Simulation summary

According to r2SCAN+rVV10//rev-vdW-DF2, the reaction HCOOH* → COOH* + H* on Mo(110) precovered with 2.3 (Cp) per nm² (1.75 nm² cell) (remark: the same calculation in rev-vdW-DF2 missed its lab check on clean surfaces' barriers; the clean surface's cell may differ in width) has a coverage-induced shift of the transition-state energy from its clean-surface value, both relative to the gas phase of -0.03 eV.
At the optB88-vdW//rev-vdW-DF2 level, the reaction Ru(PhEt)(chd)* → Ru(PhEt)* + chd* on Ru(0001) precovered with 10.1 H per nm² (1.59 nm² cell, PhEt: ethylbenzene, chd: 1,3-cyclohexadiene) (remark: the same calculation in rev-vdW-DF2 missed its lab check on clean surfaces' barriers; the search may have missed a lower arrangement of the layer; the clean surface's value is doubtful; only an estimate, as no saddle converged; it binds differently on the clean surface) shows a coverage-induced shift of the transition-state energy from its clean-surface value, both relative to the gas phase of 2.24 eV.
According to optB88-vdW//rev-vdW-DF2, the reaction Ni(CH2CHCH2)(Cp)* → Ni(cyclo[CCHCHCHCH])(CH2CHCH2)* + H* on Al/Ni-terminated NiAl(110) precovered with 0.6 Ni(Cp) per nm² (1.64 nm² cell) (remark: the same calculation in rev-vdW-DF2 missed its lab check on clean surfaces' barriers; DFT didn't follow the whole path; the clean surface's cell may differ in width) has a coverage-induced shift of the transition-state energy from its clean-surface value, both relative to the gas phase of -0.31 eV.
According to RPBE//rev-vdW-DF2, the reaction Rh(C2H4)2(Cp)* → Rh(C2H4)2* + (Cp)* on Rh(111) precovered with 12.7 H per nm² (1.57 nm² cell) (remark: the clean surface's value is doubtful; DFT didn't follow the whole path; the saddle is mainly another motion than the bond's breaking) has a coverage-induced shift of the transition-state energy from its clean-surface value, both relative to the gas phase of 0.54 eV.
At the rev-vdW-DF2 level, the reaction Ir(MeCp)(chd)* → Ir(cyclo[C(CH2)CHCHCHCH])(chd)* + H* on Ir(111) precovered with 1.2 (MeCp) per nm² (1.61 nm² cell, chd: 1,3-cyclohexadiene) (remark: this method missed its lab check on clean surfaces' barriers; it binds differently on the clean surface) shows a coverage-induced shift of the transition-state energy from its clean-surface value, both relative to the gas phase of 0.42 eV.
According to optB88-vdW//rev-vdW-DF2, the reaction Si3H8* → SiH3SiH2* + SiH3* on Si-terminated C54-TiSi2(111) precovered with 10.3 Cl per nm² (1.36 nm² cell) (remark: the same calculation in rev-vdW-DF2 missed its lab check on clean surfaces' barriers; the layer has a lower arrangement that the search missed; the saddle has no imaginary mode on a rigid slab; the surface itself rearranges; counts from the reactant's rearranged layer; the top may be too high, as its layer is in a higher form than the reactant's; may include a further rebuilding of the surface; it binds differently on the clean surface) has a coverage-induced shift of the transition-state energy from its clean-surface value, both relative to the gas phase of 2.25 eV.
According to rev-vdW-DF2, the reaction HI* → H* + I* on Al-terminated θ-CuAl2(001) precovered with 10.9 F per nm² (1.46 nm² cell) (remark: this method missed its lab check on clean surfaces' barriers; the layer has a lower arrangement that the search missed; the surface itself rearranges; counts from the reactant's rearranged layer; the top may be too high, as its layer is in a higher form than the reactant's; the search may have missed a lower arrangement of the layer; may include a further rebuilding of the surface; only an estimate, as no saddle converged; the top lies below the separated reactants or products) has a coverage-induced shift of the transition-state energy from its clean-surface value, both relative to the gas phase of 0.22 eV.
At the RPBE//rev-vdW-DF2 level, the splitting of surface-bound MoO₂Cl₂ into adsorbed MoOCl₂ and one oxygen adatom on the silicon-terminated (112) face of tetragonal MoSi₂ precovered with 7.3 hydrogen atoms per square nanometer (1.24 nm² cell) (remark: the surface itself rearranges; the layer rearranges into a higher form than its reference, and a lower one may exist; the clean surface was searched harder than the layer) shows a coverage-induced shift of the transition-state energy from its clean-surface value, both relative to the gas phase of 0.56 eV.
According to rev-vdW-DF2, the reaction Ni(CH2CHCH2)(Cp)* → Ni(CH2CHCH)(Cp)* + H* on Ni/Si-terminated NiSi(111) precovered with 2.6 Si per nm² (1.16 nm² cell) (remark: this method missed its lab check on clean surfaces' barriers; the clean surface was searched harder than the layer; it binds differently on the clean surface) has a coverage-induced shift of the transition-state energy from its clean-surface value, both relative to the gas phase of -0.01 eV.
At the RPBE//rev-vdW-DF2 level, the surface reaction AlH(CH₃)₂(ads) → Al(CH₃)₂(ads) + H(ads) on Al₃Sc(111) (Al/Sc termination, Al precoverage 16.4 nm⁻²) (1.16 nm² cell) (remark: the barrier may be too high, as the path starts above the reactants' lowest state; counts from the reactant's rearranged layer; the clean surface was searched harder than the layer) shows a coverage-induced shift of the transition-state energy from its clean-surface value, both relative to the gas phase of 0.36 eV.